Calculations on gaseous Sc(NMe2)2 (name: bis(dimethylamido)scandium) with ωB97M-V//ωB97X-D3(BJ) (remark: not checked against measurements) yield an AIE of 5.26 eV.
With r2SCAN+rVV10 on rev-vdW-DF2 geometries, we obtain for an ordered monolayer of the carboxylic acid C12H24O2 (R-COOH → RCOO* + ½ H2, R = undecyl) on (111) face of bare iridium (3.93 molecules/nm², 1 per cell) (remark: not checked against measurements) a work function of the surface without the monolayer of 5.63 eV.
With r²SCAN, we obtain for a H interstitial neighboring a Si-on-N antisite in beta-Si₃N₄ [P6₃/m, #176] (N site type: 3 × Si at mean 1.74 Å, spin polarization 1 μB at q = -1 and 0 μB at q = -2, metastable minimum used for q = -2) (remark: one charge is never the lowest (negative U); the pair isn't bound at some charges) a generalised configuration coordinate offset ΔQ between the -1 and -2 charge states of 2.71 amu^½ Å and a peak atomic displacement for the -1/-2 charge-state pair of 0.38 angstrom.
Calculations on Si_Ta substitutional defect in amorphous Ta₅₀N₃₂O₁₈ (avg. over sites) with r²SCAN (remark: not checked against measurements; a learned potential made the glass; some hops don't start from their lowest state; some hops differ from the host atom's; only 2 sites gave a value; sites were chosen for an easy hop of the host's atom) yield an attractive interaction energy with a neighbouring Ta vacancy (negative if repulsive) of 0.34 eV and an Ea(vacancy hop) − Ea(Ta self-hop), from barrier difference minus vacancy binding of -1.06 eV.